Computed values

Crystal; Space group; Functional; E_f [eV/atom]
tetragonal Th2Pd2Bi; P4/mbm, #127; r2SCAN+rVV10; -0.86